First-principles data

When ordered Sr$_{1.5}$Ca$_{0.5}$Cd$_2$P$_3$ (Cm) is calculated with HSE, the volume is 24.0 Å³/atom.

We ran HISS on a Zn$_{Ag}$ center in a sheet of Ag$_2$HfCl$_6$ (sublattice concentration 1/8) and found that its computed widest gap near the Fermi level is 3.893 eV, its net spin moment of the cell is 1 μB and its largest spin moment on one atom is 0.157 μB.

When CaO$_2$(1 0 0) surface (Pna2$_1$) (14.0 Å slab) is calculated with SCAN, the computed band gap is 3.05 eV.

We ran r²SCAN on Li substituting for Bi in La2BiO2 (I4/mmm) (1 in 5) and found that its density of states within about 0.4 eV of the Fermi level is 0.176 states/eV per atom.

We ran rVV10 on a 2D slab of IrSnSe$_4$ (C2/m) (1-layer-thick film) and found that its cleavage energy is 0.52 J/m2.

When Hf6GeAs2 (P31m) is calculated with r2SCAN+D3(BJ), the density of states within about 0.4 eV of the Fermi level is 0.387 states/eV per atom.

When the (10-10) surface of ScRhAs (P-62m) (5.7 Å film) is calculated with HSE, the computed band gap is 0.00 eV.

When AgMnSe$_2$(10$\bar{1}$0) surface (P$\bar{3}$m1) (6.5 Å slab) is calculated with HSE, the density of states within about 0.2 eV of the Fermi level is 0.275 states/eV per atom, the spin polarisation near the Fermi level is 99.98 % and the largest spin moment on one atom is 4.314 μB.

We ran DFT-LDA on Ta$_5$Mo$_4$(1 1 0) surface (I4/mmm) (13.6 Å slab) and found that its work function is 4.51 eV.

We ran r²SCAN on the (001) surface of SrTcO3 (C2/m) (8.2 Å film) and found that its ionization energy is 3.91 eV.

When Co$_3$NiCu$_3$(11$\bar{2}$0) surface (R3m) (6.2 Å slab) is calculated with MACE-MPA-0 (machine-learned potential), the surface energy is 2.04 J/m2.

When a neutral Fe-on-Nb antisite (12-fold site) in Nb5Fe4Si4 (I4/m) (26-atom cell, from the pure elements) is calculated with DFT-LDA (remark: doubtful: it includes the strain energy of another functional's geometry), the defect formation energy is 2.67 eV.